We ran r2SCAN+rVV10//rev-vdW-DF2 on Zr(N(CH3)2)4 adsorbed on Al-terminated D023-ZrAl3(110) (remark: the same calculation in rev-vdW-DF2 missed its lab check) and found that its adsorption energy, with more negative values meaning stronger binding is -2.82 eV and its formation energy ΔEf with respect to solid zirconium and gaseous CH4, NH3 and H2 is 3.94 eV. When H2 adsorbed on fluorinated bixbyite Y2O3(111), with 3.1 bridging F per nm² (coverage 0.52 per nm², intact) is calculated with ωB97M-V//r2SCAN+rVV10 (remark: not checked against measurements), the Ead (negative values indicate attraction to the surface) is -0.17 eV. We ran rev-vdW-DF2//r2SCAN+rVV10 on the XeF2/GaN(10-10) adsorption system with a bare substrate (coverage 1.01 per nm², intact) (remark: not checked against measurements; at best metastable, as a reacted form is lower in r2SCAN+rVV10) and found that its Ead (negative values indicate attraction to the surface) is -0.90 eV. When H2O adsorbed on Mo(321) precovered with 1.2 C6H6 per nm² (1.67 nm² cell) is calculated with rev-vdW-DF2 (remark: this method missed its lab check on clean surfaces), the adsorption energy, with more negative values meaning stronger binding is -0.90 eV. When WF6 adsorbed on the bare (111) facet of Au (coverage 0.86 per nm², intact) is calculated with r2SCAN+rVV10 (remark: this method missed its lab check; the real surface's reconstruction is left out), the Ead (negative values indicate attraction to the surface) is -0.41 eV. We ran HSE06-D3//r2SCAN+rVV10 on Hf(NMe2)4 adsorbed on amorphous Si3N4 with 4.3 F and 4.3 NH per nm² (coverage 0.86 per nm², intact) (remark: not checked against measurements; one small patch, and a learned potential made the glass; the surface is metastable, as it has a lower form) and found that its Ead (negative values indicate attraction to the surface) is -1.50 eV. When atomic Cl on Co–Si-terminated CoSi(100) in the presence of 3.4 adsorbed CH2CHCH2 per nm² (1.17 nm² cell) is calculated with rev-vdW-DF2 (remark: this method missed its lab check on clean surfaces), the adsorption energy, with more negative values meaning stronger binding is -3.41 eV and the adsorption energy penalty vs. the clean surface (positive = weaker binding) is 0.04 eV. When cyclo[CH2CH2CH2CHCH] adsorbed on Mo/N-terminated β-Mo2N(001) is calculated with rev-vdW-DF2 (remark: this method missed its lab check), the adsorption energy, with more negative values meaning stronger binding is -1.66 eV and the formation energy with CH4(g) and H2(g) as reference states is 3.15 eV.